Simulation summary

adsorbed CH2C(O)CHC(CH2)O on Mo(111)
functional: rev-vdW-DF2
shortest bond from adsorbate C to surface Mo: 2.30 Å
shortest bond from adsorbate O to surface Mo: 1.98 Å
longest C-C bond length within the adsorbate: 1.47 Å
longest C-O bond length within the adsorbate: 1.34 Å